DFT results

SevenNet-l3i5 (machine-learned potential) gives Cs$_6$O$_2$ICl (space group P$\bar{6}$m2) (remark: doubtful: the cell and its end members may not have kept one structure) an energy of mixing ΔE$_{mix}$ (reference states: Cs$_3$OI and Cs$_3$OCl, both in space group P63/mmc) of 3.756 meV/atom.